Computed values

RbIn5S8 (C2/m, monoclinic), S_{In}, Wyckoff 4i, at 0.21 0 0.84 in direct coordinates | r2SCAN with HSE06 band edges (remark: further charges may be stable) | (−/+) level relative to the valence band maximum 1.46 eV | (−/+) level's depth below the conduction band minimum 0.87 eV
NaNd2IrO6 (P21/c), (001) surface, ending in NdO over NdO, from the bulk band edges | DFT-r2SCAN (remark: 4f levels left out) | CBM depth below vacuum 3.04 eV
Pr4NS3Cl3 (P63mc, hexagonal), (10-10) slab, S termination above 2 Cl, from the bulk band edges | DFT-HSE06 (remark: 4f levels left out) | CBM depth below vacuum 2.51 eV
ZnC2S2O6F6 (R-3, rhombohedral) | r2SCAN+rVV10 | monolayer thickness excluding van der Waals radii 7.77 Å | strain ε of the layer when freed from the bulk 0.0 % | basal spacing of the crystal 10.22 Å | distance of closest approach between atoms of different layers 2.93 Å
Zr3SnO8 (P-43m, cubic), (1 0 0) slab, 2 O termination above 2 Zr, from the bulk band edges | DFT-HSE06 | CBM depth below vacuum 3.00 eV
monoclinic HfO2 (P21/c, monoclinic), Zr_{Hf}-Mg_{Hf} pair | DFT-r2SCAN (remark: the host may rearrange around Mg_Hf–Zr_Hf(+1); a lower state of Mg_Hf–Zr_Hf(+1) may be missing) | (0/+) level relative to the valence band maximum 0.18 eV
Ba3Y2O6 (I4/mmm, tetragonal), V_{O}, Wyckoff position 8g (0, 0.5, 0.08) | DFT-HSE06 (remark: further charges may be stable) | (+/2+) level relative to the valence band maximum 2.93 eV | (+/2+) level's depth below the conduction band minimum 1.06 eV | (0/+) level relative to the valence band maximum 3.63 eV | (0/+) level's depth below the conduction band minimum 0.36 eV
Hf5CuPb3 (P63/mcm, hexagonal), V_{Hf}^{0}, 4d (1/3, 2/3, z) with z = 0, Hf-rich chemical potentials | DFT-r2SCAN | defect formation energy 1.13 eV
Mg2SnSiP4 (I-4, tetragonal), V_{Sn} | r2SCAN with HSE06 band edges (remark: further charges may be stable) | zero-phonon energy for electron capture at a centre of charge +1 1.25 eV | reorganization energy for electron capture by the q = +1 defect 0.60 eV | average phonon energy for electron capture in charge state +1 23 meV | Huang–Rhys factor (lower bound) for electron capture in the +1 charge state 25.7 | classical ΔEb for nonradiative electron capture at charge +1 0.17 eV | photoluminescence peak energy for radiative recombination of a conduction-band electron with the defect in charge state +1 0.65 eV
stibioclaudetite (SbAsO3), Cl_{O}, 4e site (0.02, 0.59, 0.67) | DFT-HSE06 (remark: further charges may be stable) | (−/+) level relative to the valence band maximum 3.05 eV | (−/+) level's depth below the conduction band minimum 1.45 eV
KNaNdTaO5 (P4/nmm, tetragonal), Zr_{Nd}, at the defect's most favorable μ limit | r2SCAN with HSE06 band edges (remark: further charges may be stable) | defect formation energy at the valence band maximum (q = +1) -2.37 eV | defect formation energy at the valence band maximum (q = 0) 1.66 eV | defect formation energy at the valence band maximum (q = -1) 6.80 eV
chalcopyrite GaAlN2, (1 1 0) slab, GaAlN2 termination above GaAlN2 | DFT-r2SCAN | surface energy 2.28 J m-2
MgZnO2 (Pmc21, orthorhombic), V_{O}, 2a site at (0, 0.16, 0.62) | r2SCAN with HSE06 band edges (remark: further charges may be stable) | emission linewidth at 300 K for hole capture by the 0 charge state 0.60 eV
CuTe2Br (P21/c) | r2SCAN+rVV10 | energy above the convex hull 0.0 meV/atom | E_coh 2.89 eV atom⁻¹ | ρ 5.74 g/cm³ | E_form (SOC) -0.236 eV atom⁻¹
double perovskite Sr2InTaO6, (0 0 1) slab, 2 O termination above InTa, from the bulk band edges | DFT-r2SCAN | ionisation energy 6.31 eV
ZrIn3 (I4/mmm, tetragonal), Mn in dilute solid solution | DFT-r2SCAN (remark: it replaces In; with a chemical potential of -0.13 eV for the replaced atom) | solution energy E_sol (elemental solute reference) 0.45 eV
Sr6Sc2Al4O15 (C2, monoclinic), Mg_{Sc} | r2SCAN with HSE06 band edges | (−/0) level relative to the valence band maximum 1.31 eV | (−/0) level's depth below the conduction band minimum 4.46 eV
Cu9In4 (P-43m, cubic), Al in dilute solid solution | DFT-r2SCAN (remark: it replaces In; with a chemical potential of -0.12 eV for the replaced atom) | solution energy E_sol (elemental solute reference) -0.71 eV
ZnInAlO4 (Cmcm), (001) surface, ending in half a plane of In over O, from the bulk band edges | DFT-HSE06 | CBM depth below vacuum 3.37 eV
SrYPd4In2 (P-6m2, hexagonal), (10-11) slab, Pd termination above Pd | DFT-r2SCAN | work function 4.12 eV
wurtzite GaN (P63mc), Al on Ga's site next to interstitial Ga | DFT-HSE06 (remark: the host may rearrange around Al_Ga–Ga_i(+1); shallow levels aren't counted) | minimum stable charge 1 e
ScIr3B4 (P63/m), (10-10) surface, ending in Ir over ScIr and, on the other side, ending in Ir over B | DFT-r2SCAN | avg. surface energy γs 2.25 J m-2 | mean direction-averaged surface stress (tensile positive) 2.5 N/m
Bi2GeTe4 (R-3m, rhombohedral), V_{Te}, Wyckoff site 6c, atomic coordinates 0, 0, 0.13 | DD-RSH-CAM | (2−/2+) level relative to the valence band maximum 0.51 eV | (2−/2+) level's depth below the conduction band minimum 0.34 eV
sphalerite (ZnS), V_{Zn}-Ag_{Zn} pair | DFT-HSE06 (remark: Ag_Zn–v_Zn(+1) can rearrange into a lower defect; the host may rearrange around Ag_Zn–v_Zn(+1); Ag_Zn–v_Zn can rearrange into a lower defect; another spin is within 0.1 eV) | total magnetisation (charge state +1) 0 μB